Relaxed structures from a DFT study of Os on Sn's site in SnO2 (P42/mnm)

They can include metastable forms and reference structures, such as a clean host or a free molecule. Learned potentials proposed many of the starting structures, and made any amorphous part.

A periodic cell (O80OsSn39, net moment 2 μB), relaxed in HSE06:
120
Lattice="9.5191 -4.7596 -6.4013 -4.7596 -9.5191 6.4013 -9.5191 4.7596 -6.4013" pbc="T T T"
O 0.896 -0.896 -11.231
O 1.443 -3.29 -9.605
O -1.461 -1.459 -9.593
Sn 0 0 -9.602
O -3.287 1.449 -9.603
O -3.84 -5.69 -7.998
O -0.933 -3.846 -7.998
O 3.835 -3.838 -8.004
Sn -2.388 -2.38 -7.999
Sn 2.374 -2.382 -8.001
O -3.846 -0.919 -7.998
O 0.92 -0.922 -7.999
O -5.688 0.934 -8.006
O -3.35 -8.112 -6.401
O -1.479 -6.245 -6.401
O 3.303 -6.217 -6.401
Sn -4.764 -4.762 -6.401
Sn -0.012 -4.769 -6.401
Sn 4.758 -4.756 -6.401
O -3.307 -3.305 -6.401
O 1.452 -3.307 -6.401
O 6.214 -3.3 -6.401
O -6.223 -1.453 -6.401
O -1.462 -1.459 -6.401
Sn -4.771 0.014 -6.401
Sn 0 0 -6.401
O -8.059 1.455 -6.401
O -3.302 1.463 -6.401
O -5.655 -8.623 -4.829
O -0.928 -8.605 -4.802
O 3.843 -8.595 -4.803
Sn -7.121 -7.157 -4.807
Sn -2.394 -7.157 -4.798
Sn 2.38 -7.139 -4.801
Sn 7.153 -7.122 -4.798
O -3.84 -5.69 -4.804
O 0.916 -5.684 -4.803
O 5.688 -5.674 -4.802
O -5.678 -3.837 -4.798
O -0.933 -3.846 -4.805
O 3.835 -3.838 -4.799
Sn -7.139 -2.38 -4.8
Sn -2.388 -2.38 -4.804
Sn 2.374 -2.382 -4.802
O -8.601 -0.922 -4.798
O -3.846 -0.919 -4.805
O 0.92 -0.923 -4.803
O -5.688 0.934 -4.797
Sn -7.157 2.398 -4.807
O -1.472 -10.969 -3.202
Sn 0.001 -9.524 -3.198
Sn 4.766 -9.52 -3.202
O -3.299 -8.06 -3.192
O 1.459 -8.063 -3.202
O 6.219 -8.058 -3.204
O -6.203 -6.229 -3.204
O -1.459 -6.22 -3.204
O 3.301 -6.216 -3.202
Sn -9.518 -4.765 -3.204
Sn -4.754 -4.76 -3.2
Sn -0.006 -4.759 -3.202
Sn 4.758 -4.755 -3.198
O -8.06 -3.304 -3.199
O -3.3 -3.299 -3.197
O 1.443 -3.29 -3.198
O -10.979 -1.461 -3.197
O -6.219 -1.456 -3.199
O -1.461 -1.459 -3.21
Sn -9.525 0 -3.2
Sn -4.761 0.005 -3.204
Sn 0 0 -3.201
O -3.287 1.45 -3.199
Sn 2.398 -11.917 -1.594
O 0.929 -10.453 -1.604
O -5.68 -8.597 -1.598
O -0.914 -8.601 -1.596
O 3.841 -8.597 -1.603
Sn -7.134 -7.138 -1.6
Sn -2.371 -7.14 -1.598
Sn 2.38 -7.139 -1.601
O -8.594 -5.681 -1.603
O -3.827 -5.673 -1.596
O 0.919 -5.682 -1.603
O -10.447 -3.846 -1.599
O -5.676 -3.836 -1.598
O -0.919 -3.829 -1.597
Sn -11.913 -2.398 -1.604
Sn -7.139 -2.38 -1.6
Sn -2.366 -2.362 -1.604
Sn 2.362 -2.362 -1.595
O -8.603 -0.924 -1.598
O -3.831 -0.914 -1.599
O 0.896 -0.897 -1.572
O -1.458 -10.983 0
O 3.299 -10.974 0
Sn 0.011 -9.533 0
O -3.297 -8.06 0
O 1.464 -8.066 0
O -10.973 -6.219 0
O -6.211 -6.212 0
O -1.452 -6.215 0
Sn -9.518 -4.763 0
Sn -4.748 -4.751 0
Sn 0.004 -4.758 0
O -8.062 -3.302 0
O -3.281 -3.274 0
O -1.409 -1.407 0
Os 0 0 0
O 0.929 -10.453 1.604
O -5.68 -8.597 1.598
O -0.913 -8.601 1.596
Sn -7.134 -7.138 1.6
Sn -2.371 -7.14 1.598
O -8.594 -5.681 1.603
O -3.827 -5.673 1.596
O -0.919 -3.829 1.597
O -1.473 -10.969 3.202
O -3.299 -8.06 3.192
O -6.203 -6.229 3.203
O -5.655 -8.623 4.829

A periodic cell (O80OsSn39, charge +1, net moment 3 μB), relaxed in HSE06:
120
Lattice="9.5191 -4.7596 -6.4013 -4.7596 -9.5191 6.4013 -9.5191 4.7596 -6.4013" pbc="T T T"
O 0.889 -0.888 -11.294
O 1.44 -3.277 -9.617
O -1.444 -1.449 -9.612
Sn 0 0 -9.596
O -3.272 1.44 -9.617
O -3.843 -5.693 -7.995
O -0.925 -3.843 -8.001
O 3.84 -3.835 -8.009
Sn -2.375 -2.381 -7.999
Sn 2.377 -2.381 -8.004
O -3.826 -0.923 -8.005
O 0.92 -0.922 -8.008
O -5.665 0.92 -8.005
O -3.363 -8.118 -6.401
O -1.483 -6.241 -6.401
O 3.301 -6.217 -6.401
Sn -4.76 -4.753 -6.401
Sn -0.004 -4.766 -6.401
Sn 4.751 -4.756 -6.401
O -3.299 -3.302 -6.401
O 1.456 -3.303 -6.401
O 6.211 -3.296 -6.401
O -6.215 -1.458 -6.401
O -1.452 -1.459 -6.401
Sn -4.749 -0.007 -6.401
Sn 0 0 -6.401
O -8.054 1.452 -6.401
O -3.295 1.457 -6.401
O -5.649 -8.631 -4.893
O -0.937 -8.603 -4.811
O 3.844 -8.597 -4.8
Sn -7.154 -7.125 -4.811
Sn -2.387 -7.144 -4.796
Sn 2.38 -7.139 -4.8
Sn 7.146 -7.135 -4.796
O -3.843 -5.693 -4.807
O 0.915 -5.682 -4.8
O 5.697 -5.676 -4.811
O -5.68 -3.84 -4.799
O -0.925 -3.843 -4.802
O 3.84 -3.835 -4.794
Sn -7.139 -2.38 -4.801
Sn -2.375 -2.381 -4.804
Sn 2.377 -2.381 -4.799
O -8.599 -0.92 -4.798
O -3.826 -0.923 -4.798
O 0.92 -0.922 -4.795
O -5.666 0.92 -4.798
Sn -7.125 2.365 -4.811
O -1.487 -10.959 -3.216
Sn -0.009 -9.511 -3.203
Sn 4.764 -9.518 -3.199
O -3.316 -8.07 -3.211
O 1.455 -8.06 -3.202
O 6.227 -8.058 -3.199
O -6.199 -6.242 -3.216
O -1.467 -6.221 -3.2
O 3.305 -6.218 -3.202
Sn -9.529 -4.752 -3.198
Sn -4.756 -4.759 -3.203
Sn -0.004 -4.76 -3.198
Sn 4.769 -4.767 -3.203
O -8.064 -3.301 -3.199
O -3.292 -3.298 -3.202
O 1.439 -3.277 -3.186
O -10.987 -1.461 -3.202
O -6.214 -1.459 -3.199
O -1.444 -1.449 -3.191
Sn -9.523 -0.001 -3.203
Sn -4.75 -0.008 -3.198
Sn 0 0 -3.207
O -3.272 1.44 -3.186
Sn 2.365 -11.884 -1.59
O 0.906 -10.439 -1.604
O -5.68 -8.598 -1.607
O -0.934 -8.596 -1.603
O 3.839 -8.6 -1.603
Sn -7.137 -7.138 -1.602
Sn -2.384 -7.138 -1.598
Sn 2.38 -7.139 -1.601
O -8.599 -5.684 -1.608
O -3.835 -5.676 -1.6
O 0.92 -5.679 -1.603
O -10.457 -3.843 -1.591
O -5.675 -3.837 -1.601
O -0.917 -3.826 -1.594
Sn -11.906 -2.384 -1.605
Sn -7.139 -2.38 -1.601
Sn -2.373 -2.375 -1.605
Sn 2.394 -2.394 -1.59
O -8.604 -0.922 -1.601
O -3.822 -0.916 -1.591
O 0.889 -0.888 -1.508
O -1.465 -10.976 0
O 3.294 -10.971 0
Sn -0.011 -9.512 0
O -3.308 -8.06 0
O 1.455 -8.061 0
O -10.971 -6.223 0
O -6.215 -6.216 0
O -1.461 -6.217 0
Sn -9.511 -4.763 0
Sn -4.756 -4.754 0
Sn 0 -4.766 0
O -8.06 -3.302 0
O -3.277 -3.278 0
O -1.397 -1.401 0
Os 0 0 0
O 0.906 -10.44 1.604
O -5.68 -8.598 1.607
O -0.934 -8.596 1.603
Sn -7.137 -7.138 1.602
Sn -2.384 -7.138 1.598
O -8.599 -5.684 1.608
O -3.835 -5.676 1.6
O -0.917 -3.826 1.594
O -1.488 -10.959 3.216
O -3.316 -8.07 3.211
O -6.199 -6.242 3.216
O -5.649 -8.631 4.893

A periodic cell (O80OsSn39, charge +2), relaxed in HSE06:
120
Lattice="9.5191 -4.7596 -6.4013 -4.7596 -9.5191 6.4013 -9.5191 4.7596 -6.4013" pbc="T T T"
O 0.878 -0.875 -11.289
O 1.443 -3.264 -9.614
O -1.453 -1.463 -9.611
Sn 0 0 -9.585
O -3.271 1.433 -9.617
O -3.854 -5.729 -7.985
O -0.931 -3.854 -7.997
O 3.846 -3.841 -8.011
Sn -2.378 -2.384 -7.987
Sn 2.387 -2.376 -8.001
O -3.829 -0.928 -8.004
O 0.923 -0.92 -8.005
O -5.667 0.921 -8.005
O -3.467 -8.225 -6.401
O -1.511 -6.265 -6.401
O 3.305 -6.22 -6.401
Sn -4.771 -4.757 -6.401
Sn 0.006 -4.759 -6.401
Sn 4.748 -4.758 -6.401
O -3.302 -3.317 -6.401
O 1.464 -3.301 -6.401
O 6.22 -3.313 -6.401
O -6.214 -1.465 -6.401
O -1.45 -1.463 -6.401
Sn -4.754 -0.01 -6.401
Sn 0 0 -6.401
O -8.058 1.469 -6.401
O -3.302 1.456 -6.401
O -5.637 -8.645 -4.887
O -0.962 -8.6 -4.817
O 3.853 -8.592 -4.803
Sn -7.16 -7.13 -4.812
Sn 2.38 -7.139 -4.801
O -3.854 -5.73 -4.817
O 0.906 -5.687 -4.802
O 5.721 -5.679 -4.817
O -5.687 -3.855 -4.797
O -0.931 -3.854 -4.806
O 3.846 -3.841 -4.792
Sn -7.139 -2.38 -4.8
Sn -2.378 -2.384 -4.815
Sn 2.387 -2.376 -4.801
O -8.592 -0.904 -4.797
O -3.829 -0.928 -4.799
O 0.923 -0.919 -4.798
O -5.667 0.921 -4.798
Sn -7.119 2.37 -4.812
Sn 7.109 -7.173 -4.75
Sn -2.35 -7.106 -4.75
O -1.488 -10.952 -3.216
Sn -0.01 -9.51 -3.2
Sn 4.747 -9.538 -3.197
O -3.306 -8.056 -3.21
O 1.451 -8.057 -3.204
O 6.214 -8.086 -3.172
O -6.203 -6.255 -3.213
O -1.454 -6.193 -3.172
O 3.309 -6.222 -3.204
Sn -9.529 -4.75 -3.201
Sn -4.772 -4.779 -3.204
Sn 4.77 -4.769 -3.2
Sn 0.013 -4.741 -3.197
O -8.068 -3.297 -3.197
O -3.305 -3.326 -3.229
O 1.443 -3.264 -3.188
O -6.21 -1.462 -3.197
O -1.453 -1.463 -3.191
O -10.974 -1.434 -3.229
Sn -9.506 0.019 -3.204
Sn -4.749 -0.009 -3.201
Sn 0 0 -3.218
O -3.271 1.433 -3.185
Sn -2.41 -2.414 -1.651
Sn -11.869 -2.346 -1.651
Sn 2.359 -11.89 -1.589
O 0.907 -10.44 -1.603
O -5.682 -8.6 -1.604
O -0.931 -8.591 -1.602
O 3.833 -8.615 -1.604
Sn -7.146 -7.144 -1.6
Sn -2.381 -7.135 -1.586
Sn 2.38 -7.139 -1.602
O -8.605 -5.678 -1.609
O -3.828 -5.665 -1.596
O 0.927 -5.664 -1.604
O -10.481 -3.841 -1.584
O -5.666 -3.833 -1.599
O -0.906 -3.79 -1.584
Sn -7.139 -2.38 -1.601
Sn 2.4 -2.389 -1.589
O -8.613 -0.927 -1.599
O -3.798 -0.919 -1.584
O 0.878 -0.875 -1.514
O -1.457 -10.975 0
O 3.298 -10.988 0
Sn -0.006 -9.509 0
O -3.309 -8.056 0
O 1.454 -8.055 0
O -10.98 -6.206 0
O -6.223 -6.218 0
O -1.457 -6.203 0
Sn -9.507 -4.761 0
Sn -4.765 -4.76 0
Sn 0.011 -4.762 0
O -8.064 -3.3 0
O -3.249 -3.254 0
O -1.293 -1.294 0
Os 0 0 0
O 0.907 -10.441 1.603
O -5.682 -8.6 1.604
O -0.931 -8.591 1.602
Sn -7.146 -7.144 1.6
Sn -2.381 -7.135 1.586
O -8.605 -5.679 1.61
O -3.828 -5.665 1.596
O -0.906 -3.79 1.584
O -1.488 -10.952 3.216
O -3.306 -8.056 3.21
O -6.203 -6.255 3.213
O -5.637 -8.645 4.887

A periodic cell (O80OsSn39, charge +3, net moment 1 μB), relaxed in HSE06:
120
Lattice="9.5191 -4.7596 -6.4013 -4.7596 -9.5191 6.4013 -9.5191 4.7596 -6.4013" pbc="T T T"
O 0.873 -0.867 -11.368
O 1.445 -3.258 -9.627
O -1.429 -1.449 -9.638
Sn 0 0 -9.567
O -3.258 1.427 -9.632
O -3.858 -5.727 -7.983
O -0.917 -3.847 -8.003
O 3.853 -3.838 -8.016
Sn -2.361 -2.39 -7.989
Sn 2.392 -2.378 -8.004
O -3.8 -0.936 -8.014
O 0.925 -0.921 -8.008
O -5.633 0.897 -8.004
O -3.455 -8.206 -6.401
O -1.507 -6.248 -6.401
O 3.303 -6.219 -6.401
Sn 0.017 -4.757 -6.401
Sn 4.742 -4.759 -6.401
Sn -4.767 -4.748 -6.401
O -3.291 -3.315 -6.401
O 1.472 -3.3 -6.401
O 6.212 -3.299 -6.401
O -6.201 -1.472 -6.401
O -1.439 -1.465 -6.401
Sn -4.72 -0.041 -6.401
Sn 0 0 -6.401
O -3.295 1.449 -6.401
O -8.045 1.459 -6.401
O -5.633 -8.651 -4.966
O -0.971 -8.597 -4.827
O 3.851 -8.594 -4.799
Sn 7.109 -7.184 -4.76
Sn -7.207 -7.082 -4.815
Sn -2.35 -7.095 -4.76
Sn 2.38 -7.139 -4.8
O -3.858 -5.727 -4.82
O 0.908 -5.685 -4.799
O 5.731 -5.681 -4.827
O -5.689 -3.855 -4.798
O -0.917 -3.847 -4.8
O 3.853 -3.838 -4.787
Sn -7.139 -2.38 -4.8
Sn -2.361 -2.39 -4.814
Sn 2.392 -2.378 -4.799
O -8.59 -0.904 -4.798
O -3.8 -0.936 -4.789
O 0.925 -0.921 -4.795
O -5.633 0.897 -4.799
Sn -7.072 2.322 -4.815
O -1.501 -10.946 -3.231
Sn -0.026 -9.492 -3.209
Sn 4.745 -9.533 -3.194
O -3.33 -8.07 -3.237
O 1.445 -8.053 -3.204
O 6.227 -8.082 -3.173
O -6.205 -6.261 -3.226
O -1.467 -6.196 -3.173
O 3.315 -6.226 -3.204
Sn -4.775 -4.774 -3.208
Sn 4.786 -4.787 -3.209
Sn -9.545 -4.732 -3.192
Sn 0.015 -4.746 -3.194
O -8.075 -3.293 -3.197
O -3.292 -3.323 -3.229
O 1.445 -3.258 -3.175
O -6.204 -1.466 -3.197
O -10.987 -1.437 -3.229
O -1.429 -1.449 -3.164
Sn -9.504 0.014 -3.208
Sn -4.734 -0.027 -3.192
Sn 0 0 -3.236
O -3.258 1.427 -3.17
Sn 2.312 -11.841 -1.586
O 0.873 -10.415 -1.602
O -5.685 -8.598 -1.607
O -0.96 -8.583 -1.613
O 3.83 -8.615 -1.603
Sn -7.152 -7.142 -1.603
Sn -2.398 -7.128 -1.588
Sn 2.38 -7.139 -1.601
O -8.613 -5.681 -1.615
O -3.843 -5.672 -1.601
O 0.929 -5.664 -1.603
O -10.49 -3.838 -1.574
O -5.668 -3.834 -1.603
O -0.901 -3.792 -1.582
Sn -7.139 -2.38 -1.602
Sn -2.41 -2.425 -1.642
Sn 2.447 -2.437 -1.586
Sn -11.868 -2.335 -1.641
O -8.611 -0.925 -1.603
O -3.788 -0.922 -1.574
O 0.873 -0.868 -1.435
O -1.465 -10.968 0
O 3.285 -10.978 0
Sn -0.039 -9.478 0
O -3.321 -8.054 0
O 1.442 -8.047 0
O -10.972 -6.22 0
O -6.231 -6.219 0
O -1.468 -6.204 0
Sn -9.502 -4.761 0
Sn -4.777 -4.762 0
Sn 0.007 -4.771 0
O -8.063 -3.3 0
O -3.253 -3.271 0
O -1.305 -1.313 0
Os 0 0 0
O 0.873 -10.416 1.602
O -5.685 -8.598 1.607
O -0.96 -8.583 1.613
Sn -7.152 -7.141 1.603
Sn -2.398 -7.128 1.588
O -8.613 -5.681 1.615
O -3.843 -5.672 1.601
O -0.901 -3.792 1.582
O -1.501 -10.946 3.231
O -3.33 -8.07 3.237
O -6.205 -6.261 3.226
O -5.633 -8.651 4.966

A periodic cell (O80OsSn39, charge +2), relaxed in HSE06:
120
Lattice="9.5191 -4.7596 -6.4013 -4.7596 -9.5191 6.4013 -9.5191 4.7596 -6.4013" pbc="T T T"
O 0.878 -0.875 -11.29
O 1.444 -3.265 -9.615
O -1.453 -1.464 -9.612
Sn 0 0 -9.586
O -3.271 1.433 -9.618
O -3.854 -5.73 -7.986
O -0.931 -3.854 -7.998
O 3.846 -3.841 -8.012
Sn -2.378 -2.384 -7.988
Sn 2.387 -2.376 -8.002
O -3.828 -0.928 -8.005
O 0.923 -0.92 -8.006
O -5.666 0.921 -8.006
O -3.466 -8.225 -6.402
O -1.51 -6.265 -6.402
O 3.305 -6.22 -6.402
Sn -4.77 -4.758 -6.402
Sn 0.006 -4.759 -6.402
Sn 4.748 -4.758 -6.402
O -3.302 -3.317 -6.402
O 1.464 -3.302 -6.402
O 6.221 -3.313 -6.402
O -6.213 -1.465 -6.402
O -1.45 -1.464 -6.402
Sn -4.753 -0.01 -6.402
Sn 0 0 -6.402
O -8.058 1.469 -6.402
O -3.302 1.456 -6.402
O -5.637 -8.645 -4.889
O -0.961 -8.6 -4.818
O 3.854 -8.592 -4.804
Sn 7.11 -7.174 -4.751
Sn -7.159 -7.13 -4.813
Sn -2.349 -7.106 -4.751
Sn 2.38 -7.14 -4.802
O -3.854 -5.73 -4.818
O 0.907 -5.687 -4.803
O 5.722 -5.679 -4.818
O -5.686 -3.856 -4.798
O -0.931 -3.854 -4.807
O 3.846 -3.841 -4.793
Sn -7.139 -2.38 -4.801
Sn -2.378 -2.384 -4.816
Sn 2.387 -2.376 -4.802
O -8.592 -0.905 -4.798
O -3.828 -0.928 -4.8
O 0.923 -0.92 -4.799
O -5.666 0.921 -4.799
Sn -7.118 2.37 -4.813
O -1.488 -10.952 -3.217
Sn -0.01 -9.51 -3.201
Sn 4.747 -9.538 -3.198
O -3.306 -8.056 -3.211
O 1.451 -8.057 -3.205
O 6.214 -8.086 -3.173
O -6.203 -6.255 -3.214
O -1.454 -6.193 -3.174
O 3.309 -6.222 -3.205
Sn -9.529 -4.751 -3.202
Sn -4.772 -4.779 -3.205
Sn 4.77 -4.769 -3.201
Sn 0.013 -4.741 -3.198
O -8.068 -3.298 -3.198
O -3.305 -3.326 -3.23
O 1.444 -3.264 -3.189
O -6.21 -1.463 -3.198
O -1.453 -1.464 -3.192
O -10.973 -1.434 -3.23
Sn -9.506 0.019 -3.205
Sn -4.749 -0.009 -3.202
Sn 0 0 -3.219
O -3.271 1.433 -3.186
Sn -2.409 -2.414 -1.652
Sn -11.869 -2.346 -1.652
Sn 2.36 -11.89 -1.59
O 0.908 -10.44 -1.604
O -5.682 -8.6 -1.605
O -0.93 -8.591 -1.604
O 3.833 -8.615 -1.605
Sn -7.146 -7.144 -1.601
Sn -2.381 -7.136 -1.587
Sn 2.38 -7.14 -1.603
O -8.605 -5.679 -1.61
O -3.828 -5.666 -1.597
O 0.927 -5.664 -1.605
O -10.481 -3.841 -1.585
O -5.665 -3.833 -1.6
O -0.905 -3.79 -1.585
Sn -7.139 -2.38 -1.602
Sn 2.401 -2.389 -1.59
O -8.612 -0.927 -1.6
O -3.797 -0.919 -1.585
O 0.878 -0.875 -1.515
O -1.457 -10.975 -0.001
O 3.299 -10.989 -0.001
Sn -0.005 -9.509 -0.001
O -3.309 -8.056 -0.001
O 1.454 -8.055 -0.001
O -10.979 -6.206 -0.001
O -6.223 -6.218 -0.001
O -1.457 -6.203 -0.001
Sn -9.507 -4.761 -0.001
Sn -4.765 -4.76 -0.001
Sn 0.011 -4.762 -0.001
O -8.064 -3.3 -0.001
O -3.248 -3.254 -0.001
O -1.292 -1.294 -0.001
Os 0.001 0 -0.001
O 0.907 -10.441 1.602
O -5.682 -8.6 1.603
O -0.93 -8.591 1.601
Sn -7.146 -7.144 1.599
Sn -2.381 -7.136 1.585
O -8.605 -5.679 1.609
O -3.828 -5.665 1.595
O -0.905 -3.79 1.583
O -1.488 -10.952 3.215
O -3.306 -8.056 3.209
O -6.203 -6.255 3.212
O -5.637 -8.645 4.886

A periodic cell (O80OsSn39, charge +2, net moment 2 μB), relaxed in HSE06:
120
Lattice="9.5191 -4.7596 -6.4013 -4.7596 -9.5191 6.4013 -9.5191 4.7596 -6.4013" pbc="T T T"
O 0.893 -0.89 -11.301
O 1.445 -3.274 -9.616
O -1.438 -1.444 -9.625
Sn 0.024 -0.024 -9.582
O -3.257 1.429 -9.634
O -3.853 -5.704 -7.993
O -0.921 -3.847 -8.001
O 3.847 -3.838 -8.011
Sn -2.368 -2.387 -7.996
Sn 2.389 -2.386 -7.999
O -3.811 -0.931 -8.01
O 0.93 -0.929 -7.999
O -5.641 0.903 -8.009
O -3.408 -8.162 -6.402
O -1.497 -6.248 -6.402
O 3.302 -6.217 -6.401
Sn 0.005 -4.764 -6.4
Sn 4.746 -4.756 -6.401
Sn -4.763 -4.749 -6.403
O -3.294 -3.308 -6.401
O 1.463 -3.303 -6.395
O 6.21 -3.295 -6.401
O -6.208 -1.465 -6.403
O -1.445 -1.462 -6.402
Sn -4.732 -0.025 -6.401
Sn 0 0 -6.402
O -8.047 1.452 -6.404
O -3.293 1.453 -6.409
O -5.632 -8.65 -4.978
O -0.949 -8.604 -4.817
O 3.848 -8.594 -4.804
Sn 7.139 -7.159 -4.782
Sn -7.193 -7.089 -4.819
Sn -2.368 -7.131 -4.781
Sn 2.378 -7.14 -4.801
O -3.85 -5.715 -4.818
O 0.911 -5.683 -4.797
O 5.722 -5.678 -4.825
O -5.683 -3.847 -4.799
O -0.921 -3.846 -4.801
O 3.846 -3.835 -4.787
Sn -7.139 -2.38 -4.801
Sn -2.367 -2.386 -4.809
Sn 2.378 -2.376 -4.794
O -8.595 -0.916 -4.799
O -3.812 -0.928 -4.793
O 0.916 -0.914 -4.784
O -5.653 0.912 -4.802
Sn -7.108 2.352 -4.81
O -1.489 -10.958 -3.217
Sn -0.014 -9.507 -3.204
Sn 4.754 -9.521 -3.2
O -3.329 -8.068 -3.224
O 1.451 -8.059 -3.203
O 6.23 -8.067 -3.191
O -6.196 -6.257 -3.23
O -1.47 -6.211 -3.189
O 3.312 -6.224 -3.205
Sn -4.759 -4.766 -3.209
Sn 0 -4.753 -3.195
Sn 4.784 -4.784 -3.211
Sn -9.542 -4.736 -3.192
O -8.071 -3.296 -3.198
O -3.289 -3.308 -3.214
O 1.438 -3.263 -3.173
O -10.988 -1.452 -3.212
O -6.21 -1.461 -3.2
O -1.43 -1.451 -3.18
Sn -9.513 0.002 -3.203
Sn -4.745 -0.013 -3.199
O -3.27 1.438 -3.186
Sn 2.35 -11.872 -1.594
O 0.895 -10.431 -1.601
O -5.674 -8.605 -1.619
O -0.947 -8.592 -1.61
O 3.837 -8.604 -1.605
Sn -7.137 -7.144 -1.61
Sn -2.392 -7.134 -1.594
Sn 2.38 -7.14 -1.602
O -8.605 -5.684 -1.616
O -3.838 -5.674 -1.602
O 0.924 -5.672 -1.605
O -10.48 -3.841 -1.579
O -5.669 -3.836 -1.606
O -0.909 -3.805 -1.585
Sn -11.898 -2.36 -1.621
Sn -7.137 -2.38 -1.602
Sn -2.391 -2.389 -1.622
Sn 2.434 -2.431 -1.585
O -8.607 -0.926 -1.599
O -3.809 -0.916 -1.586
O 0.873 -0.87 -1.425
O -1.465 -10.973 0.006
O 3.288 -10.972 0
Sn -0.027 -9.495 -0.003
O -3.314 -8.057 -0.001
O 1.449 -8.055 -0.001
O -10.969 -6.225 -0.003
O -6.222 -6.216 -0.008
O -1.464 -6.212 -0.002
Sn -9.505 -4.763 -0.002
Sn -4.764 -4.756 -0.003
Sn 0.004 -4.771 0
O -8.061 -3.302 -0.002
O -3.262 -3.272 -0.002
O -1.35 -1.358 -0.001
Os 0 0 -0.001
O 0.882 -10.422 1.606
O -5.689 -8.591 1.595
O -0.948 -8.589 1.607
Sn -7.148 -7.133 1.596
Sn -2.391 -7.132 1.593
O -8.606 -5.681 1.607
O -3.838 -5.673 1.598
O -0.906 -3.815 1.59
O -1.502 -10.948 3.231
Sn -4.783 -9.495 3.179
O -3.321 -8.075 3.222
O -6.203 -6.246 3.213
O -5.652 -8.63 4.897

A periodic cell (O80OsSn39, charge +1, net moment 3 μB), relaxed in HSE06:
120
Lattice="9.5191 -4.7596 -6.4013 -4.7596 -9.5191 6.4013 -9.5191 4.7596 -6.4013" pbc="T T T"
O 0.889 -0.886 -11.267
O 1.441 -3.279 -9.612
O -1.453 -1.459 -9.601
Sn 0 0 -9.596
O -3.276 1.441 -9.612
O -3.848 -5.709 -7.992
O -0.933 -3.852 -7.998
O 3.84 -3.839 -8.009
Sn -2.383 -2.382 -7.995
Sn 2.378 -2.381 -8.002
O -3.836 -0.923 -8.002
O 0.921 -0.921 -8.004
O -5.676 0.927 -8.007
O -3.41 -8.169 -6.402
O -1.499 -6.261 -6.402
O 3.304 -6.218 -6.402
Sn -4.767 -4.757 -6.402
Sn -0.007 -4.769 -6.402
Sn 4.752 -4.755 -6.402
O -3.304 -3.31 -6.402
O 1.455 -3.307 -6.402
O 6.216 -3.304 -6.402
O -6.219 -1.458 -6.402
O -1.456 -1.462 -6.402
Sn -4.76 0.002 -6.402
Sn 0 0 -6.402
O -8.057 1.459 -6.402
O -3.3 1.461 -6.402
O -5.647 -8.633 -4.866
O -0.946 -8.607 -4.812
O 3.85 -8.592 -4.804
Sn -7.141 -7.141 -4.81
Sn -2.381 -7.142 -4.779
Sn 2.38 -7.14 -4.802
Sn 7.142 -7.138 -4.779
O -3.848 -5.709 -4.812
O 0.91 -5.687 -4.804
O 5.707 -5.673 -4.812
O -0.933 -3.852 -4.807
O -5.68 -3.844 -4.798
O 3.84 -3.839 -4.795
Sn -7.139 -2.38 -4.801
Sn -2.383 -2.382 -4.81
Sn 2.378 -2.38 -4.803
O -8.598 -0.916 -4.798
O -3.836 -0.923 -4.803
O 0.921 -0.921 -4.801
O -5.676 0.927 -4.798
Sn -7.137 2.381 -4.81
O -1.482 -10.961 -3.211
Sn -0.005 -9.517 -3.201
Sn 4.761 -9.526 -3.201
O -3.306 -8.061 -3.199
O 1.455 -8.061 -3.205
O 6.221 -8.067 -3.194
O -6.2 -6.241 -3.21
O -1.461 -6.212 -3.194
O 3.305 -6.218 -3.205
Sn -9.525 -4.758 -3.203
Sn -4.758 -4.766 -3.202
Sn 0 -4.753 -3.201
Sn 4.766 -4.762 -3.201
O -8.064 -3.301 -3.199
O -3.298 -3.308 -3.209
O 1.441 -3.278 -3.193
O -10.98 -1.452 -3.209
O -6.214 -1.459 -3.199
O -1.453 -1.459 -3.204
Sn -9.519 0.006 -3.202
Sn -4.753 -0.003 -3.203
Sn 0 0 -3.209
O -3.277 1.442 -3.193
Sn 2.378 -11.9 -1.593
O 0.917 -10.446 -1.605
O -5.68 -8.598 -1.603
O -0.923 -8.597 -1.601
O 3.839 -8.603 -1.606
Sn -7.137 -7.139 -1.601
Sn -2.376 -7.138 -1.594
Sn 2.38 -7.14 -1.603
O -8.598 -5.681 -1.608
O -3.826 -5.668 -1.596
O 0.921 -5.676 -1.606
O -10.466 -3.847 -1.591
O -5.669 -3.833 -1.599
O -0.911 -3.811 -1.591
Sn -11.901 -2.382 -1.624
Sn -7.139 -2.38 -1.601
Sn -2.377 -2.378 -1.624
Sn 2.382 -2.379 -1.593
O -8.609 -0.927 -1.599
O -3.812 -0.913 -1.591
O 0.889 -0.886 -1.538
O -1.459 -10.98 -0.001
O 3.298 -10.979 -0.001
Sn 0.001 -9.522 -0.001
O -3.303 -8.058 -0.001
O 1.46 -8.062 -0.001
O -10.975 -6.216 -0.001
O -6.214 -6.213 -0.001
O -1.454 -6.21 -0.001
Sn -9.511 -4.765 -0.001
Sn -4.752 -4.751 -0.001
Sn 0.008 -4.762 -0.001
O -8.063 -3.302 -0.001
O -3.259 -3.259 -0.001
O -1.349 -1.351 -0.001
Os 0 0 -0.001
O 0.917 -10.446 1.603
O -5.68 -8.598 1.601
O -0.923 -8.597 1.599
Sn -7.137 -7.139 1.599
Sn -2.376 -7.138 1.592
O -8.598 -5.681 1.606
O -3.826 -5.668 1.595
O -0.911 -3.811 1.589
O -1.482 -10.961 3.208
O -3.306 -8.061 3.198
O -6.2 -6.241 3.208
O -5.647 -8.633 4.863
